bare TiN(100), bis(ethylcyclopentadienyl)ruthenium adsorbed on a full inhibitor layer of 1,3-diisopropylimidazol-2-ylidene (bound by IiPr → C9H15N2* + ½ H2; 1.7 per nm²), less one molecule per cell,, 1.78 nm² cell by rev-vdW-DF2//r2SCAN+rVV10 (remark: not checked against measurements; its electronic state is in doubt) -> energy of molecular adsorption, with negative values meaning bound -0.98 eV
amorphous HfO2 with 6.7×10¹⁴ OH/cm², trimethylgallium adsorbed on a full inhibitor layer of (dimethylamino)trimethylsilane (bound by SiMe3(NMe2) + H* → SiC3H9* + C2H7N; 2.5 per nm²), surface cell area 1.19 nm² by ωB97M-V//r2SCAN+rVV10 (remark: not checked against measurements; one patch of a glass that a learned potential made) -> energy of molecular adsorption, with negative values meaning bound -0.91 eV